First-principles data

According to GGA-PBEsol, kappa-W₄Hf₉S ((0001) in-plane biaxial strain of +2%, no out-of-plane cell relaxation) has a mean nearest-neighbour (NN) spacing of 2.742 Å, a shortest Hf nearest-neighbour distance of 2.682 Å and a maximum distance from Hf to its first-shell neighbors of 3.286 Å.

At the GGA-PBE level, In5S5Cl in P21/m (+2.25% biaxial strain in the (001) plane, other dimensions held) shows a mean nearest-neighbour (NN) spacing of 2.668 Å, a shortest S nearest-neighbour distance of 2.541 Å and a maximum distance from S to its first-shell neighbors of 2.765 Å.

According to GGA-PBEsol, the chromium copper nitride Cr₃CuN in P4̄m2, no. 115 (at the lattice parameters of Cr₃AgN) has a mean nearest-neighbour (NN) spacing of 2.090 Å and an average distance from the Cu site to its 12 nearest neighbors of 2.755 Å.

According to GGA-PBE, Al₂NP in R3m, no. 160 (at the lattice parameters of Ga₂NP) has a mean nearest-neighbour (NN) spacing of 2.083 Å and an average distance from the Al site to its first coordination shell of 2.173 Å.

At the GGA-PBE level, spinel Cr₂CdS₄ ((001) in-plane biaxial strain of +2.25%, no out-of-plane cell relaxation) shows a mean nearest-neighbour (NN) spacing of 2.462 Å, a shortest Cd nearest-neighbour distance of 2.567 Å and a maximum distance from Cd to its first-shell neighbors of 2.567 Å.

According to GGA-PBEsol, CsCl-type HgMn in Pm-3m (+1% uniaxial strain along [001], other dimensions held) has a mean nearest-neighbour (NN) spacing of 2.809 Å, a shortest Mn nearest-neighbour distance of 2.809 Å and a maximum distance from Mn to its first-shell neighbors of 2.809 Å.

According to r²SCAN, fluorite-type SnO₂ (at the lattice parameters of ZrO₂) has a mean nearest-neighbour (NN) spacing of 2.205 Å and an average distance from the Sn site to its 8 nearest neighbors of 2.205 Å.

At the GGA-PBEsol level, a sheet of In2Te3 (-2% biaxial strain in its plane) shows a mean nearest-neighbour (NN) spacing of 2.887 Å, a geometric thickness (center to center of the outermost atoms) of 7.123 Å, a shortest Te nearest-neighbour distance of 2.838 Å and a maximum distance from Te to its first-shell neighbors of 3.084 Å.